First-principles data

cubic K3InBr3Cl [Pm-3m]; DD-r²SCANH with spin-orbit coupling; excess of the least direct gap over the band gap by DD-r2SCANH: 0.00 eV
Zr3Si2 [P4/mbm]; r2SCAN; bulk modulus: 138 GPa
trigonal Ca2SeBr2 [P-3m1]; r²SCAN+rVV10; net magnetic moment: 0.0 μB per atom
orthorhombic NaCrI3 [Pnma]; r²SCAN+rVV10; formation energy: -0.9 eV per atom
Lu3Zn2Ga3WO14 [P321]; r2SCAN; formation energy: -2.5 eV per atom
rhombohedral ZnZr(BO3)2 [R-3]; HSE06; formation energy: -2.6 eV per atom
NbBr5 [C2/m]; HSE06; calculated least direct gap: 2.51 eV
orthorhombic MoRe2B [Cmcm]; r2SCAN; net magnetic moment: 0.0 μB per atom
tetragonal KBa2VS5 [I4/mcm]; PBE; density: 3.43 g/cm³; energy above competing phases: 51 meV/atom; cohesive energy: 4.33 eV/atom
trigonal TiTc2O6 [P-31m]; HSE06; formation energy: -2.1 eV per atom
triclinic RuSi2P4 [P1]; r2SCAN; formation energy: -0.4 eV per atom
SiH2Cl2 [Cmcm]; r²SCAN+D4; formation energy: -0.8 eV per atom